First-principles data

ordered CdGe0.5Si0.5P2 (space group I-4), Sn-for-P substitution, substitution level 1/20 by SOGGA (remark: doubtful: it includes the strain energy of another functional's geometry) -> ΔE_sub 1.61 eV